DFT results

According to r2SCAN+rVV10, a neutral missing hydrogen atom (v_H) in C18H18ClFeN (#2) (2i site at (0.25, 0.16, 0.52), H-rich conditions) has an E_f of 1.59 eV.